DFT results

alpha-quartz silicon dioxide (space group P3_221, trigonal), complex formed by substitutional tin on the silicon site and a silicon vacancy (Sn_Si–V_Si), spin-polarized, total moment 0 μB at charge state 0 and 1 μB at charge state -1; DFT (r2SCAN) (remark: a lower electronic state was found; the same atoms are lower as another defect; such values missed their lab check); relaxation energy (charge 0, from the geometry of charge -1): 1.73 eV; relaxation energy (charge -1, from the geometry of charge 0): 3.04 eV